Computed values

Formula; Space group; Method; Result; lab value
Li2MnV(PO4)2; P21/m; r2SCAN+U; effective hole mass parallel to b 4.5 m_e; -
La8PtP3Te4; R-3m; r2SCAN+rVV10; "distance between the nearest lanthanum and platinum atoms 2.99 Å; distance between the nearest lanthanum and phosphorus atoms 3.00 Å; distance between the nearest lanthanum and tellurium atoms 3.27 Å"; -
Ca2 Mn1 O6 Ta1; P-1, #2; r2SCAN+U; "E_hull 0.0 meV per atom; mass density 5.84 g/cc; formation energy with SOC -3.092 eV/atom"; CaMn0.5Ta0.5O3 (alloy, orthorhombic perovskite, Pnma): density 5.811 g/cm³ (X-ray density)
As1 Cr1 Li4 O6; C2, #5; r2SCAN+U; mean atomic volume 8.5 Å3/atom; -
Tutton salt Tl2Mn(SeO4)2·6H2O; -; r2SCAN+U; "electron occupation of the 6s subshell per thallium atom 2.0; mean energy of the filled thallium 6s states measured from the valence band edge -3.50 eV; electron occupation of the 6p subshell per thallium atom 0.4; mean energy of the filled thallium 6p states measured from the valence band edge -3.60 eV; electron occupation of the 3d subshell per manganese atom 5.2; mean energy of the filled manganese 3d states measured from the valence band edge -1.91 eV"; -
Ru2HfSi; Fm-3m; DFT (r2SCAN); E_f -0.84 eV/atom; -
Rh1 Si3 Sr1; I4mm, #107; DFT (r2SCAN); "unscreened Drude ħω_p 4.34 eV; unscreened plasma energy (minimum over polarisation directions) 4.19 eV; energy of the lowest plasmon mode 15.86 eV; −ε_1/ε_2 at 633 nm 0.81; solar absorptivity of the opaque material 38 %; T_vis of a 10 nm film 38 %"; -
Eu2PdH4; Pnma; DFT (r2SCAN); E_f -0.63 eV/atom; -